Calculated properties

monoclinic HfO2 (P21/c), B on Hf's site, net spin 1 μB at charge 0 and 0 μB at charge -1
functional: HISS
remark: it has rearranged away from the named sites; such values missed their lab check
relaxation energy (charge 0, from the geometry of charge -1): 1.36 eV
Huang Rhys factor (charge 0, from the geometry of charge -1): 40
effective phonon energy (charge 0, along the 0/-1 configuration coordinate): 30 meV
relaxation energy (charge -1, from the geometry of charge 0): 1.57 eV
Huang Rhys factor (charge -1, from the geometry of charge 0): 42
effective phonon energy (charge -1, along the 0/-1 configuration coordinate): 33 meV

beta-Si3N4, point defect Ti_Si, M_tot = 0 μ_B at q = 0, M_tot = 1 μ_B at q = -1
functional: HSE
remark: such values missed their lab check
relaxation energy (charge 0, from the geometry of charge -1): 0.78 eV
Huang Rhys factor (charge 0, from the geometry of charge -1): 10
effective phonon energy (charge 0, along the 0/-1 configuration coordinate): 67 meV
relaxation energy (charge -1, from the geometry of charge 0): 0.76 eV
Huang Rhys factor (charge -1, from the geometry of charge 0): 10
effective phonon energy (charge -1, along the 0/-1 configuration coordinate): 64 meV